First-principles data

formula, symmetry, system, method, remark, result
RuPt4NiGe4, Amm2, "neutral C interstitial, 30-atom cell, from the pure elements", vdW-DF2, doubtful: it includes the strain energy of another functional's geometry, defect formation energy 2.44 eV
Ba2 H2 Se1, P3̄m1, "(101̄1) face, d_slab = 6.9 Å", DFT (PBEsol), -, specific surface energy 0.68 J/m^2